Calculated properties

| formula | symmetry | method | computed smallest direct band-gap energy Eg,dir [eV] |
|---|---|---|---|
| CuCl2 | #55 | HSE06 | 2.61 |
| ZnBe2Se3 | Imm2 | r2SCAN+rVV10 | 3.08 |
| LaBN2 | #36 | HSE06 | 3.23 |
| BePO2N | #4 | HSE06 | 7.79 |